Computed values

crystal  case  method  remark  v_L along c at constant D [km/s]
wurtzite BeO with Zn on 8.33% of the cation sites  stress-free, one quasi-random Be44Zn4O48 cell  PBEsol  not checked against measurements  11.25
lanthanum-doped wurtzite AlN (16.7% of cation sites)  (0001) film, biaxial strain ε = -1%, one quasi-random cation arrangement in an Al40La8N48 cell  PBEsol  not checked against measurements  8.56
wurtzite Al0.75Sc0.25N with Y on 16.7% of the cation sites  (0001) film at -1% biaxial strain, one quasi-random Al28Sc12Y8N48 cell  r2SCAN+rVV10  not checked against measurements  8.15
boron-doped wurtzite GaN (12.5% of cation sites)  fully relaxed Ga42B6N48 supercell, one special quasi-random structure  r2SCAN  not checked against measurements  8.14
wz-AlN:Zn,Si with 8.33% Zn and 8.33% Si as percentages of all cation sites  (0001) film, biaxial strain ε = -2%, one quasi-random cation arrangement in an Al40Zn4Si4N48 cell  PBEsol  not checked against measurements  10.79
wurtzite Ga0.75Sc0.25N with Al on 50% of the cation sites  stress-free, one quasi-random Al24Sc12Ga12N48 cell  LDA  not checked against measurements  8.33
yttrium-doped wurtzite GaN (16.7% of cation sites)  (0001) film, biaxial strain ε = 0%, one quasi-random cation arrangement in a Ga40Y8N48 cell  PBEsol  not checked against measurements  6.93
gallium-doped wurtzite Al0.67Sc0.33N (8.33% of cation sites)  (0001) film, biaxial strain ε = -1%, one quasi-random cation arrangement in an Al28Sc16Ga4N48 cell  r2SCAN+rVV10  not checked against measurements  8.73
wurtzite AlN with Mg on 8.33% of the cation sites and Zr on 8.33% of the cation sites  (0001) film at +1% biaxial strain, one quasi-random Al40Mg4Zr4N48 cell  PBEsol  not checked against measurements  9.28
magnesium-doped wurtzite ZnO (58.3% of cation sites)  fully relaxed Mg28Zn20O48 supercell, one special quasi-random structure  HSE06  not checked against measurements  7.24
wz-Al0.67Sc0.33N:Mg,Hf with 2.08% Mg and 2.08% Hf as percentages of all cation sites  fully relaxed Al30Sc16HfMgN48 supercell, one special quasi-random structure  HSE06  -  8.48
gallium-doped wurtzite Al0.75Sc0.25N (8.33% of cation sites)  (0001) film, biaxial strain ε = -3%, one quasi-random cation arrangement in an Al32Sc12Ga4N48 cell  PBEsol  not checked against measurements  9.43